Calculated properties

crystal & space group & system & theory & wavenumber below which modes carry 50% of the heat in a polycrystal with 100 nm grains [cm^-1] & wavenumber below which modes carry 90% of the heat in a polycrystal with 100 nm grains [cm^-1] \\
\hline
TiMnIrSn & F-43m & T = 600 K & r2SCAN & 44 & 147 \\